1. Cr<sub>3</sub>Mo (No. 225): r2SCAN average atomic basin volume of molybdenum from Bader analysis 17.3 Å³, average atomic basin volume of chromium from Bader analysis 12.2 Å³
2. Au<sub>4</sub>Nb (No. 139): r2SCAN average atomic basin volume of niobium from Bader analysis 14.0 Å³, average atomic basin volume of gold from Bader analysis 18.4 Å³
3. PdPt<sub>3</sub>Sr<sub>4</sub> (No. 25): r2SCAN average atomic basin volume of strontium from Bader analysis 19.8 Å³, average atomic basin volume of palladium from Bader analysis 31.6 Å³, average atomic basin volume of platinum from Bader analysis 33.9 Å³
4. C<sub>4</sub>H<sub>4</sub>ClNOS (No. 14): r2SCAN+rVV10 average atomic basin volume of carbon from Bader analysis 8.9 Å³, average atomic basin volume of hydrogen from Bader analysis 5.6 Å³, average atomic basin volume of oxygen from Bader analysis 16.5 Å³, average atomic basin volume of nitrogen from Bader analysis 11.0 Å³, average atomic basin volume of sulfur from Bader analysis 22.9 Å³, average atomic basin volume of chlorine from Bader analysis 29.8 Å³